compound	space group	system	method	result
tetragonal CuTaTi	No. 129	-	r2SCAN meta-GGA	near-Fermi-level density of states (DOS, window half-width ≈ 0.2 eV) 0.910 states/eV per atom
tetragonal Rh2MnSb	No. 139	(100) surface, d_slab = 6.1 Å	HSE06 hybrid DFT	near-Fermi-level density of states (DOS, window half-width ≈ 0.2 eV) 0.439 states/eV per atom; spin polarisation near the Fermi level 13.59 %; largest on-site spin moment 4.573 μ_B
tetragonal RuCrTa6	No. 139	-	vdW-DF-cx	near-Fermi-level density of states (DOS, window half-width ≈ 0.2 eV) 0.644 states/eV per atom
La4Pd2Ag5	P2/m	(100) surface, 14.8 Å film	r²SCAN+SOC	near-Fermi-level density of states (DOS, window half-width ≈ 0.2 eV) 0.774 states/eV per atom